Crystal  Case  Theory  Sn-N bond length to the leaving ligand in the reactant [Å]  Summed Wiberg-Mayer bond order to the departing ligand  Relaxed bond stiffness (inverse compliance) of the bond being cleaved [N/m]  Atoms-in-molecules (AIM) charge on the leaving ligand in the reactant [e]  De (frozen fragment geometries) [kJ mol⁻¹]
gas-phase reaction SnCl3(NSi2H6) → SnCl3 + NSi2H6  NSi2H6: disilylamido  PBE0-D3(BJ)  1.993  0.80  316  -0.49  332
gas-phase reaction Sn(NMe2)2(OiPr)2 → Sn(NMe2)(OiPr)2 + NMe2  -  PBE0-D3(BJ)  2.002  0.82  283  -0.51  269
the gas-phase reaction SnH3(NEtMe) → SnH3 + NEtMe  -  PBE0-D3(BJ)  2.040  0.82  255  -0.53  252
gas-phase reaction SnMe3(NEtMe) → SnMe3 + NEtMe  -  PBE0-D3(BJ)  2.056  0.78  241  -0.57  266
the gas-phase reaction Sn(NMe2)4 → Sn(NMe2)3 + NMe2  -  PBE0-D3(BJ)  2.023  0.78  256  -0.54  260
the gas-phase reaction Sn(NEt2)2 → Sn(NEt2) + NEt2  -  PBE0-D3(BJ)  2.047  0.98  264  -0.54  262
gas-phase reaction Sn(NEtMe)4 → Sn(NEtMe)3 + NEtMe  -  PBE0-D3(BJ)  2.042  0.75  233  -0.53  250